compound	symmetry	case	theory	remark	result
Pb<sub>2</sub>BiTaO<sub>6</sub>	Amm2	-	r2SCAN	-	hole mass (harmonic mean over directions) 0.626 m_e
Sb<sub>2</sub>Se<sub>2</sub>Te	-	two-dimensional (2D) nanosheet, two monolayers stacked with a 180° twist, selenium above tellurium	r2SCAN+D3(BJ)	-	ionization potential 5.36 eV
GaS	-	sheet, two layers, turned 180°, S over Ga	r2SCAN+D3(BJ)	-	electron affinity 3.87 eV
Y2Te2Se	-	sheet, two layers, turned 180°, Te over Te	LDA	-	calculated band gap 0.58 eV
SiSSe	-	two-dimensional (2D) nanosheet, 2L, parallel orientation, Se eclipsing Se	LDA+SOC	doubtful	electron affinity 5.74 eV
InGaSe<sub>2</sub>	-	two-dimensional (2D) nanosheet, two monolayers in the same orientation, selenium above indium	PBE+D3(BJ)	-	binding energy of the two layers 0.300 J/m²
Al<sub>6</sub>SnAu	P4/mmm	periodic 1/1 multilayer	PBE	doubtful: it includes the strain energy of another functional's geometry	energy of formation 0.03 eV per atom
SnGeS<sub>2</sub>Se<sub>2</sub>	P3m1	periodic 2/2 multilayer	PBE+D3(BJ)	-	elastic constant C44 10.59 GPa; Poisson's ratio (Hill average) 0.260
InGaTe2	-	sheet, two layers, parallel, Te over a hollow	LDA	-	calculated band gap 0.78 eV
Cu<sub>2</sub>In<sub>5</sub>Sn	P4mm	-	BLYP	-	density of states within about 0.4 eV of the Fermi level 0.457 states/eV per atom
CoPdPtNi<sub>2</sub>	Pm	periodic 1/1 multilayer	PET-OMat-S (machine-learned potential)	-	bulk modulus 195 GPa
MoS<sub>2</sub>	-	two-dimensional (2D) nanosheet, two monolayers stacked with a 180° twist, sulfur above molybdenum	r2SCAN+rVV10	-	electron affinity 4.30 eV
HfZrO<sub>4</sub>	Pca2<sub>1</sub>	periodic 2/2 multilayer	PET-OMAD-S+D3(BJ) (machine-learned potential)	-	volume 10.9 Å³ per atom
PbI<sub>2</sub>	-	two-dimensional (2D) nanosheet, parallel-stacked bilayer with I directly above non-interfacial I	SCAN	-	ionization potential 6.60 eV
Bi<sub>2</sub>Te<sub>2</sub>S	-	two-dimensional (2D) nanosheet	HSE06@PBE	-	ionization potential 5.72 eV
SrNaInHg	P4/nmm	periodic 1/1 multilayer	r2SCAN+SOC	-	density of states within about 0.4 eV of the Fermi level 0.553 states/eV per atom